| compound | system | functional | remark | result |
|---|---|---|---|---|
| N(CH3)2 ligand loss from Al(N(CH3)2)(CH3)2* to give Al(CH3)2* and N(CH3)2* on aluminum-terminated γ-TiAl(110) | - | rev-vdW-DF2 | this method puts whole depositions too far uphill | ΔE_rxn (species adsorbed separately) 0.38 eV |
| a-HfO2 with a surface OH coverage of 6.7 per nm² | reaction O-H* + Hf(MeCp)2Me(OMe) → O-Hf(MeCp)2Me* + MeOH (Hf(MeCp)2Me(OMe) = methoxo(methyl)bis(methylcyclopentadienyl)hafnium) at a full inhibitor layer of butanethiol (bound by BuSH + OH* → C4H9S* + H2O; 3.3 per nm²), 1.19 nm² cell | r²SCAN+rVV10 | not checked against measurements; a surface atom is drawn up, over an unknown barrier; one patch of a glass that a learned potential made | energy of the adsorbed products relative to the separated reactants 0.62 eV |
| elementary step cyclo[C(CHCH3)CHCHCHCH]* → cyclo[C(CHCH3)CCHCHCH]* + H* on the Ni/Si-terminated NiSi(111) surface | - | optB88-vdW//rev-vdW-DF2 | not checked against measurements | ΔE_rxn (species adsorbed separately) -0.24 eV |
| SiF3CH3* → SiF2CH3* + F* on the Si-terminated tetragonal WSi2(112) surface | - | r²SCAN+rVV10//rev-vdW-DF2 | not checked against measurements | ΔE_rxn (species adsorbed separately) -0.93 eV |
| the reaction CH2OH* → HCHO* + H* on Al-terminated RuAl(100) | - | optB88-vdW//rev-vdW-DF2 | not checked against measurements | ΔE_rxn (species adsorbed separately) -0.41 eV |
| amorphous SiO2 with 4.1 OH per nm² | reaction O-H* + Ru(dmpd)2 → O-Ru(dmpd)* + Hdmpd (Ru(dmpd)2 = bis(2,4-dimethylpentadienyl)ruthenium) at a full inhibitor layer of bis(dimethylamino)dimethylsilane (bound by SiMe2(NMe2)2 + H* → SiC4H12N* + C2H7N; 2.1 per nm²), 1.45 nm² cell | rev-vdW-DF2//r²SCAN+rVV10 | not checked against measurements; one patch of a glass that a learned potential made; the slab has a lower form | energy of the adsorbed products relative to the separated reactants 0.85 eV |
| loss of one H atom from adsorbed CH3NH2 to the surface, forming CH2NH2* and H*, on Si-terminated TaSi2(10-12) | - | r²SCAN+rVV10//rev-vdW-DF2 | not checked against measurements | ΔE_rxn (species adsorbed separately) -0.42 eV |
| loss of one H atom from adsorbed SiHN(CH3)2 to the surface, forming SiN(CH3)2* and H*, on Si-terminated Mo5Si3(110) | - | rev-vdW-DF2 | not checked against measurements | ΔE_rxn (species adsorbed separately) -0.37 eV |
| CH2CO(ads) → CH2C(ads) + O(ads) on Si-terminated IrSi(011) (axes b < a < c) | - | r²SCAN+rVV10//rev-vdW-DF2 | not checked against measurements | ΔE_rxn (species adsorbed separately) 1.06 eV |
| *CF2O → *CF2 + *O over Ir(211) | - | optB88-vdW//rev-vdW-DF2 | not checked against measurements | ΔE_rxn (species adsorbed separately) -0.55 eV |
| the reaction MoN* → Mo* + N* on Mo(111) | - | RPBE//rev-vdW-DF2 | this method puts whole depositions too far uphill | ΔE_rxn (species adsorbed separately) -0.19 eV |
| the reaction Co(PF3)* → Co* + PF3* on Co(0001) | - | r²SCAN+rVV10//rev-vdW-DF2 | this method puts whole depositions too far uphill; a bond is so stretched that an adsorbate may be little more than its pieces; a ligand is bound by another atom than usual | ΔE_rxn (species adsorbed separately) -0.09 eV |
| clean W(110) surface | reaction [S]* + HfCp2Me2 → Me* + [S]Hf(C5H5)2Me* (HfCp2Me2 = bis(cyclopentadienyl)dimethylhafnium) at a full inhibitor layer of butanethiol (bound by BuSH → C4H9* + S* + ½ H2; 2.7 per nm²), 1.48 nm² cell | r²SCAN+rVV10 | not checked against measurements; the separated products may be too high | reaction energy including product desorption, relative to the separated reactants 3.70 eV |
| the reaction PtCl2(CO)* → PtCl2* + CO* on Si-terminated PtSi(011) (axes b < a < c) | - | r²SCAN+rVV10//rev-vdW-DF2 | this method puts whole depositions too far uphill | ΔE_rxn (species adsorbed separately) 0.37 eV |
| *CH3NHCH2CH2 → *CH3NHCH2CH + *H over Ni(111) | - | optB88-vdW//rev-vdW-DF2 | not checked against measurements | ΔE_rxn (species adsorbed separately) -0.03 eV |
| dissociation of Ta(N(CH3)2)* into Ta* and N(CH3)2* on Al-terminated Al3Ta(110) | - | r²SCAN+rVV10//rev-vdW-DF2 | this method puts whole depositions too far uphill | ΔE_rxn (species adsorbed separately) 0.59 eV |